crystal & space group & case & method & remark & result \\
\hline
indium gallium oxide (amorphous, 2 In per 1 Ga) & - & O atom (bonded to 2 In and 1 Ga; 3.69 Å from the defect) at interstitial H (charge -1; as a hydroxyl; nearest metals Ga at 2.5 Å, In at 2.7 Å, In at 2.8 Å, In at 3.0 Å and In at 3.1 Å) & LAK on r2SCAN geometries & such values missed their lab check; a learned potential made the glass; it may ionize in a larger cell; metals trap two of the electrons, and in HSE06 such forms are almost never as stable as charge +1; includes a lasting rearrangement of the glass & electric quadrupole coupling constant C_Q of the O-17 nucleus 3.90 MHz \\
amorphous In-Ga-Zn oxide (In:Ga:Zn = 2:1:2) & - & hydroxyl's O at interstitial H (charge -1; with two electrons trapped on metals) & HSE06 ΔSCF on r2SCAN geometries & a learned potential made the glass; most sites may ionize in a larger cell; some sites aren't minima in HSE06; most sites include a lasting rearrangement of the glass; most sites are probably less stable than at charge +1 & 1σ spread of the O 1s core-level binding-energy shift over 30 sites 0.46 eV \\
hydrogen-terminated silicon (100)-(2×1) with one hydrogen atom at each end of every dimer & - & band of the Si-H stretch of SiH bonded to three Si (2 modes per cell) at the reacting site after the step Si-H* + CoCp2 → Si-C5H5* + CoH(C5H5), 1.2 nm² cell & PBEsol & the product may have lower forms & mean bond length ⟨r⟩ of the stretching bonds 1.503 Å \\
Mg_1 on Re(0001) & - & - & PBEsol & the same calculation in r2SCAN+rVV10 missed its lab check on barriers & adatom migration barrier for hopping in the most favorable direction 0.100 eV \\
zinc-blende ZnS & - & missing sulfur atom (V$_\text{S}$), net spin 1 μB at charge +1 and 0 μB at charge 0 & HISS & one charge is never the lowest (negative U); one vibration describes it poorly; from an extrapolated curve; such barriers missed their lab check, and real ones can be far lower & classical thermal barrier for hole capture from the 1D configuration-coordinate model, starting charge state 0 0.02 eV \\
amorphous oxide with a metal composition of In:Ga:Zn = 1:2:1 & - & O atom (bonded to 2 Ga and 1 Zn; 3.23 Å from the defect) at interstitial H (charge -1; as a hydroxyl; nearest metals Zn at 2.5 Å, Ga at 2.5 Å, Ga at 2.6 Å, Zn at 2.9 Å and Ga at 3.1 Å) & r²SCAN & such values missed their lab check; a learned potential made the glass; it may ionize in a larger cell; metals trap two of the electrons, and in HSE06 such forms are almost never as stable as charge +1; includes a lasting rearrangement of the glass & electric quadrupole coupling constant C_Q of the O-17 nucleus 5.02 MHz; EFG tensor asymmetry 0.22 \\
zinc-doped ZrO$_{2}$ in the polar Pca2_1 phase, Zn on 3.12% of cation sites with compensating V_O on 1.56% of O sites & - & (111) film at +2% biaxial strain, one quasi-random Zr31ZnO63 cell, uniform polarization reversal with the polar and spacer layers swapping roles & HSE06 on r2SCAN+rVV10 geometries & not checked against measurements & polarization switching barrier 23.9 meV per formula unit \\
H–Ge(100)(2×1) with one Ge–H bond per dimer atom & - & O atom (in O2; bonded to O, and to Ge of the surface; one of 2 alike) of reacted O2 (inserted into a surface Ge-Ge bond), coverage 0.78 per nm² & r2SCAN+rVV10 & other products may be lower & O–O bond length 1.47 Å; O–Ge bond length to the surface 1.83 Å; height h above the top non-H atom of the adsorbate-free slab 1.3 Å \\
2H-tungsten diselenide & P6$_{3}$/mmc & rhenium-hydrogen pair (Re$_\text{W}$–H$_\text{i}$), 2H polytype, at the measured lattice, charge 0, C2v symmetry, local vibrational mode: the highest of 3, an asymmetric W-H-W stretch & r²SCAN & - & harm. freq. 1415 cm-1; harmonic LVM frequency ω after D-for-H substitution at the defect 1004 cm-1 \\
tantalum phosphide (TaP) & I4$_{1}$md & unsupported 0.57-nm-thick nanosheet with (001) faces, made, 4 atomic layers, unlike faces with the top one Ta-terminated, with 9 F atoms/nm² adsorbed in an ordered layer on the top face, 300 K, current along the less conductive in-plane <100> axis & PBEsol on rescaled r2SCAN geometries & not checked against measurements & conductance per unit width in the ballistic limit 2.61 G₀/nm; G$_{ballistic}$/A 0.358 ×10¹⁵ S/m²; ballistic conductance per area normalized to the bulk value 7.02; bulk-normalized conductivity (CRTA, same τ as bulk) 3.85 \\
magnesia (MgO) & - & fluorine-vacancy pair (F$_\text{O}$–V$_\text{Mg}$), charge +1, spin 1, about Cs symmetry, nucleus: Mg with 6 O at 2.00 to 2.24 Å, 4.8 Å from the atom with the most spin & DD-PBE0 on HSE06 geometries & HSE06, which gave the structure, may spread the hole too far; the isotropic part lacks core polarization & isotropic part of the ²⁵Mg hyperfine tensor 2.77 MHz; ²⁵Mg axial hyperfine parameter b (A∥ = a + 2b) -0.44 MHz \\
[Hg(C$_{2}$H$_{8}$N$_{2}$)(OH)(H$_{2}$O)]⁺(aq) & - & distorted seesaw, singlet, ligand bound by 2 amine N; ligand, in any protonation state: ethylenediamine & ωB97M-V/SMD//B3LYP-D4 with no outer waters & - & orbital energy of the HOMO -9.820 eV; LUMO level (possibly a diffuse orbital) 0.306 eV; continuum solvation free energy ΔG$_{solv}$ -323.4 kJ mol⁻¹; dipole moment in the center-of-mass frame 12.66 D \\
GaAl3P4 & P-43m & interstitial Zn, an ordered alloy & HSE06 & - & minimum Zn–P interatomic distance in charge state +2 2.39 Å \\
Zn$_{4}$SeS$_{3}$ & P$\bar{4}$3m & zinc-site carbon (C$_\text{Zn}$), an ordered alloy & G0W0 from r2SCAN + r2SCAN relaxation energies & the host's gap may be too narrow; not converged with the cell's size; not checked against measurements & charge-state transition level (+/2+) referenced to the VBM 1.17 eV; charge-state transition level (2−/−) referenced to the VBM 2.86 eV \\
reaction Al(iPr-amd)(C2H5)2* → Al(C2H5)2* + iPr-amd* on Al/Cu-terminated η2-CuAl(001) (axes b < c < a) & - & iPr-amd: N,N'-diisopropylacetamidinate & optB88-vdW//rev-vdW-DF2 & the same calculation in rev-vdW-DF2 missed its lab check & forward activation barrier from the adsorbed reactant 0.15 eV; TS energy vs. gas-phase reactant -1.36 eV \\
aqueous ligand exchange [FeBr(H$_{2}$O)$_{5}$]²⁺ + Br⁻ → [FeBr$_{2}$(H$_{2}$O)$_{4}$]⁺ + H$_{2}$O & - & - & PBE0-D3(BJ)/SMD//B3LYP-D4 with no outer waters & the same calculation in ωB97M-V/SMD missed its lab check; the method's mean absolute error on like measurements is 10.0 log units & log10 K$_{assoc}$ at T = 25 °C 10.4 \\
zirconium monocarbide (ZrC) & Fm$\bar{3}$m & oxygen interstitial (O$_\text{i}$), most stable site, O takes a site of C and pushes that atom out, O next to 6 Zr and 1 C, host C displaced off the lattice sites & r²SCAN & rough, from a coarse k-mesh & relaxation volume 9.6 Å3 \\
the gas-phase dissociation Se(NEt2)(OH) → Se(NEt2) + OH & - & - & PBE0-D3(BJ)//ωB97X-D3(BJ) & not checked against measurements & dissociation energy at 0 K 2.47 eV \\
CH$_{3}$C(CH)O* on Al-terminated NiAl(100) & - & - & optB88-vdW//rev-vdW-DF2 & the same calculation in rev-vdW-DF2 missed its lab check & formation energy (gas-phase references: CH$_{4}$, H$_{2}$O, H$_{2}$) 0.75 eV \\
AlMe2(OiPr) adsorbed on hydroxylated β-Ga2O3(010), with 5.8 terminal OH and 5.8 bridging OH per nm² & - & coverage 0.73 per nm², intact & HSE06-D3//r2SCAN+rVV10 & not checked against measurements; counts from the monomer, though the vapour can be largely dimers; a bond of the surface opens & adsorption energy E$_{ads}$ (negative = exothermic) -2.10 eV \\
hydroxyl-terminated wurtzite ZnO(0001) with bridging OH at a surface density of 5.6 nm⁻² & - & surface Zn atom (bonded to 3 O, and to S of the adsorbate; 1.3 Å below the adsorbate-free surface's top heavy atom) beside intact adsorbed EtSH, coverage 0.92 per nm² & r2SCAN ΔSCF on r2SCAN+rVV10 geometries & its lab check passed, but had no case like this; the slab has an unscreened polarization field; the slab's own field lowers the top's lines by roughly 0.2 eV against the substrate's; its calibration, in a metal, may not carry over; at best metastable, as a reacted form is lower; a bond of the surface opens & Zn 2p3/2 binding energy (referenced to the vacuum level of the adsorbate-free surface, calibrated to one measured line) 1024.49 eV \\
uncovered amorphous InGaZnO$_{4}$ & - & band of the antisymmetric C-H stretch of CH3 bonded to two Zn (the higher in wavenumber of 2 such; one mode per cell) at the reacting site after the step AlMe2* → AlMe* + Me* (earlier: AlMe3 monomer dissociates at its bond to Me), 1.2 nm² cell & rev-vdW-DF2 & such values missed their lab check in r2SCAN+rVV10; one small patch, and a learned potential made the glass; the product may have lower forms & harm. freq. 3025 cm-1 \\
indium gallium oxide (amorphous, 1 In per 2 Ga) & - & O atom (of a hydroxyl; neighbours Ga at 2.08 Å (which has 5 O), Ga at 2.13 Å (5 O), In at 2.20 Å (6 O); H at 1.000 Å; 1.0 Å from the defect) at interstitial H (charge +1; as a hydroxyl; nearest metals In at 2.5 Å, In at 2.5 Å, In at 2.7 Å, Ga at 2.7 Å and Ga at 2.7 Å), 1 eV broadening, energy scale calibrated to ZnO's measured peak & r2SCAN with a full core hole & such values missed their lab check; a learned potential made the glass & rising-edge energy at 0.25 Mb in the O K-edge absorption spectrum 533.60 eV; E$_{centroid}$ (O K-edge XAS, 528–548 eV) 539.85 eV; O K-edge XAS peak position (1st of 2 peaks) 535.0 eV; energy of the 2nd of 2 maxima in the oxygen K-edge X-ray absorption spectrum 540.5 eV \\
atomic P on the N-terminated ε-TaN(10-11) surface & - & 1.2 P atoms/nm², most stable site & rev-vdW-DF2 & - & height of P relative to the top atomic plane of the clean surface 0.95 Å; distance from the phosphorus atom to its nearest tantalum neighbor 2.50 Å; distance from the phosphorus atom to its nearest nitrogen neighbor 2.88 Å; P Bader charge -0.94 e \\
Zr–O bond cleavage in Zr(OH)$_{3}$-OZr(OH)$_{3}$ (a cluster model of ZrO$_{2}$) by OH⁻ in aqueous solution & - & 2 further explicit waters, etchant at 1 mol/L, hydrolysis & ωB97M-V/SMD//B3LYP-D4 & this method missed its lab check; the metal has fewer neighbors than in many solids, so may react far more easily than its film; the metal may hold too few waters; ωB97M-V's barriers on metals are below measured ones; forms with a further bridge, which can be much lower, were left out & gas-phase ΔE$_{el}$ part of the activation Gibbs energy at 25 °C 49.8 kJ mol⁻¹; implicit solvation contribution to the free energy barrier at 25 °C -8.8 kJ mol⁻¹; ΔZPE‡ at 25 °C 2.8 kJ mol⁻¹; ΔH‡_thermal (25 °C, excl. ZPE) -4.0 kJ mol⁻¹; entropic component of the activation free energy (−TΔS, 25 °C) 7.8 kJ mol⁻¹ \\
amorphous HfO2 on amorphous In2O3 & - & O vacancy with added 2 H (charge +4; 5.2 Å into the amorphous In2O3 from the interface; nearest its centre are O at 1.7 Å, In at 1.8 Å and O at 1.9 Å) in a stack & PBEsol on HSE06 geometries & atoms' shifts narrowly missed their lab check; one small model of the interface; includes a wider rearrangement of the stack; an unsure alignment; the passivant doesn't stay bonded at the defect & initial-state O 1s BE with the defect minus that without it, for one atom 2.6 Å from the defect center -0.09 eV; initial-state O 1s BE with the defect minus that without it, for one atom 3.2 Å from the defect center 0.06 eV; initial-state O 1s BE with the defect minus that without it, for one atom 3.5 Å from the defect center -0.08 eV; initial-state In 3d BE with the defect minus that without it, for one atom 3.5 Å from the defect center 0.60 eV; initial-state O 1s BE with the defect minus that without it, for one atom 3.6 Å from the defect center 1.33 eV; initial-state In 3d core-level shift (CLS) in binding energy due to the defect for a single atom at 3.9 Å from its centre (lower in value of 2 inequivalent sites there) 0.14 eV \\
TiN(001)/amorphous SiO$_{2}$/TiN(001) with an excess of 1.7 O atoms nm⁻² & - & Si atom (bonded to 3 O at 1.61 to 1.71 Å and 1 Si at 2.46 Å; 1.5 Å from the defect's centre; 3.0 Å into the amorphous SiO2 from the electrode's outer plane) at an O vacancy (3.9 Å into the amorphous SiO2 from the electrode's outer plane) in a stack & LAK ΔSCF on r2SCAN geometries & atoms' shifts narrowly missed their lab check; one small model of the interface; the shift's zero is unsure by a few tenths of an eV; the frozen core made Si's shifts 12% too large in test molecules & ΔE$_{B}$(Si 2p) relative to the mean E$_{B}$ 3 to 5.5 Å from the metal in amorphous SiO$_{2}$ without the defect -1.25 eV \\
magnesium aluminum oxide spinel & Fd$\bar{3}$m & aluminum-site potassium (K$_\text{Al}$), in the growth that favours it most, with chemical potentials relative to the elements of -2.28 eV for K and -6.77 eV for Al & r2SCAN with HSE06 band edges & not converged with the cell's size; not checked against measurements & E$_{form}$ at the VBM (q = -2) 11.04 eV; defect formation enthalpy with the Fermi energy at midgap 3.85 eV \\
Br/Rh(100) with 3.5 Br atoms nm⁻² adsorbed on the originally clean surface & - & 1.15 nm² cell & r2SCAN+rVV10 & from a provisional projection; its electronic state is in doubt & mean ICOHP of the intact Rh–Rh back bonds before modification, for surface Rh bonded to 1 Br of the added atoms -1.33 eV; mean ICOHP of remaining rhodium–rhodium back bonds after the modification at surface Rh attached to 1 added Br -1.27 eV \\
hydrogen-covered (11$\bar{2}$0) surface of 4H-SiC & - & reaction AlCH3(g) + H* → AlH(CH3)* (insertion in a surface bond) at a surface Si atom, 1.07 nm² cell & r2SCAN+rVV10 & - & TS bond length of the new Al-Si bond 2.42 Å; TS bond length of the new Al-H bond 1.71 Å; saddle-point distance R(Si···H) of the bond broken in the reaction 1.88 Å; lower bound for the imaginary frequency ν‡ at the saddle point 252 cm-1 \\
OH-terminated α-cristobalite SiO$_{2}$(101) with 4.9 single Si-OH groups per nm² & - & band of the rock of CH3 bonded to C (mixed with the Hf-N stretch of N bonded to two C and Hf; symmetric N-C stretch of CH2 bonded to C and N; the 5th highest in wavenumber of 7 such; one mode per cell) at the reacting site after the step O-H* + Hf(NEt2)4 → O-Hf(NEt2)3* + HNEt2, 1.6 nm² cell & rev-vdW-DF2 & not checked against measurements; the product may have lower forms & per-cell infrared absorption intensity for light polarized normal to the surface 4.4 km/mol \\
aluminum nitride (AlN) & - & hafnium-hydrogen pair (Hf$_\text{Al}$–H$_\text{i}$), charge -1, C1 symmetry & RPBE at r2SCAN's lattice & - & mean H–Al distance (defect H to 2 Al neighbours) 1.807 Å \\